r2SCAN gives YHfSn [P4/nmm, No. 129] (remark: metallic, and in good metals electrons carry most of the heat) a ratio of bulk modulus to shear modulus of 1.94, a longitudinal speed of sound of 4.09 km s⁻¹, a speed of sound (transverse waves) of 2.26 km s⁻¹, a Debye velocity of 2.52 km s⁻¹, a Debye temperature of 254 K and a minimum lattice thermal conductivity of 0.55 W/mK.